DFT results

* BaO$_{9}$Ti$_{4}$ (space group Pmmn, orthorhombic), point defect Ba$_{\mathrm{i}}$, in the growth limit that most favours this defect: r2SCAN with HSE06 band edges (remark: further charges may be stable) ΔH$_{f}$ (E$_{F}$ = E$_{VBM}$ + E$_{g}$/2) 0.52 eV
* SrTiSiO5 (space group C2/c), Al on Ti's site, in the growth that favours it most: r2SCAN with HSE06 band edges ΔH$_{f}$ (E$_{F}$ = E$_{VBM}$ + E$_{g}$/2) 0.65 eV
* Al$_{17}$N$_{3}$O$_{21}$ (space group P1, triclinic), point defect Si$_{\mathrm{Al}}$, 1a site, fractional coordinates 0.65, 0.66, 0.68, growth limit where the defect forms most readily: r2SCAN with HSE06 band edges (remark: further charges may be stable) ΔH$_{f}$ (E$_{F}$ = E$_{VBM}$ + E$_{g}$/2) 0.68 eV
* BaTiO3 (space group Amm2), interstitial O, in the growth that favours it most: r2SCAN with HSE06 band edges (remark: By its imaginary polar vibration the perfect crystal would distort at 0 K, and these numbers are for the undistorted form) ΔH$_{f}$ (E$_{F}$ = E$_{VBM}$ + E$_{g}$/2) 2.83 eV